Calculated properties

| crystal | space group | system | method | electronic DOS in a window of about ±0.2 eV centered on the Fermi energy [states/eV per atom] |
|---|---|---|---|---|
| Sr₂Ni₃ | - | thin film exposing the (110) face, thickness ≈ 9 Å | r2SCAN | 0.906 |
| gold difluoride | Cmce, #64 | - | r²SCAN+D4 | 0.449 |
| ZrTi₂Ni₉ | R3̄m, #166 | (0001) facet, 12.5 Å thick film | HSE06 | 0.211 |
| titanium diselenide | R3̄m, #166 | 2D sheet, 3-layer-thick film | LDA (VWN) | 0.307 |